We ran rev-vdW-DF2 on AgBO₂ [C2/c] and found that its mean atomic volume is 12 Å³/atom.